First-principles data

Task: estimate the r2SCAN+rVV10 result for tetragonal Br2Cl4IrK2 in I4/mmm.
Answer: density of states at the Fermi level with spin-orbit coupling 0.09 per eV per atom